Computed values

PBE run on C [Fd-3m], +4.5% uniaxial strain along [001], other dimensions held finished: mean nearest-neighbor separation = 1.571 Å, shortest bond length from C to its first coordination sphere = 1.571 Å, longest C bond length in the first coordination shell = 1.571 Å
PBE run on Zr3GeO8 [Immm, orthorhombic], on the lattice of Sn3GeO8 finished: mean nearest-neighbor separation = 1.981 Å, ⟨d⟩ from the Zr site to its 6 NNs = 2.092 Å
PBEsol run on Hg3Sb [Pmm2, orthorhombic], on the lattice of Ag3Sb finished: mean nearest-neighbor separation = 2.916 Å, ⟨d⟩ from the Hg site to its 12 NNs = 2.993 Å
PBE run on Ge2SSe3 [C2], +1.6% uniaxial strain along [001], other dimensions held finished: mean nearest-neighbor separation = 2.334 Å, shortest bond length from Ge to its first coordination sphere = 2.269 Å, longest Ge bond length in the first coordination shell = 2.405 Å
PBE run on Cd2Mn2SeTe3 [P3m1, trigonal], +1.5% uniaxial strain along [1-100], other dimensions held finished: mean nearest-neighbor separation = 2.898 Å, shortest bond length from Mn to its first coordination sphere = 2.785 Å, longest Mn bond length in the first coordination shell = 3.511 Å
PBE+D3(BJ) run on WVS4 [P-6m2], +4.5% shear strain between [0001] and [11-20] finished: mean nearest-neighbor separation = 2.373 Å, shortest bond length from V to its first coordination sphere = 2.342 Å, longest V bond length in the first coordination shell = 2.351 Å
PBEsol run on Fe3N [P6322, hexagonal] finished: mean nearest-neighbor separation = 1.877 Å, a-axis length = 4.577 Å, c-axis length = 4.263 Å, ⟨d⟩ from the Fe site to its 2 NNs = 1.877 Å; vs experimental value: a = 2.7 Å (hexagonal, hcp iron subcell)
PBEsol run on VNbO4 [P-4m2, tetragonal], on the lattice of AlNbO4 finished: mean nearest-neighbor separation = 1.947 Å, ⟨d⟩ from the V site to its 4 NNs = 1.956 Å
PBE run on La2CoHfO6 [Fm-3m, cubic], on the lattice of La2CoTiO6 finished: mean nearest-neighbor separation = 2.101 Å, ⟨d⟩ from the Hf site to its 6 NNs = 2.015 Å
PBEsol run on LiNbO3-type ZnGeO3, +2% biaxial strain in the (0001) plane, other dimensions held finished: mean nearest-neighbor separation = 1.925 Å, shortest bond length from O to its first coordination sphere = 1.903 Å, longest O bond length in the first coordination shell = 2.014 Å
PBEsol run on cubic perovskite BiFeO3 finished: mean nearest-neighbor separation = 2.064 Å, a-axis length = 3.812 Å, ⟨d⟩ from the Fe site to its 6 NNs = 1.906 Å
PBEsol run on Re2WMoO12 [P4mm, tetragonal] (remark: doubtful) finished: mean nearest-neighbor separation = 1.870 Å
PBEsol run on Nb4VC2N3 [Cm, monoclinic], -3% biaxial strain in the (001) plane, other dimensions held finished: mean nearest-neighbor separation = 2.083 Å, shortest bond length from V to its first coordination sphere = 2.006 Å, longest V bond length in the first coordination shell = 2.252 Å
PBE run on LaScO3 [C2/m, monoclinic], on the lattice of LaLuO3 finished: mean nearest-neighbor separation = 2.189 Å, ⟨d⟩ from the Sc site to its 4 NNs = 2.080 Å
r2SCAN run on HgCd3S2Se2 [Pmm2, orthorhombic], on the lattice of HgZn3S2Se2 finished: mean nearest-neighbor separation = 2.426 Å, ⟨d⟩ from the Cd site to its 4 NNs = 2.446 Å
PBE run on Sn2SeS3, 2D form, +3% biaxial strain in its plane finished: mean nearest-neighbor separation = 2.657 Å, thickness t measured between outermost atomic centres = 3.211 Å, shortest bond length from S to its first coordination sphere = 2.639 Å, longest S bond length in the first coordination shell = 2.646 Å